| Formula | Functional | Remark | ΔE_r (each adsorbed species calculated separately) [eV] |
|---|---|---|---|
| the reaction Mo((CH3)3CN)2* → Mo((CH3)3CN)* + (CH3)3CN* on Mo(110) | optB88-vdW//rev-vdW-DF2 | this method puts whole depositions too far uphill; a ligand is bound by another atom than usual; a bond is so stretched that an adsorbate may be little more than its pieces | -0.40 |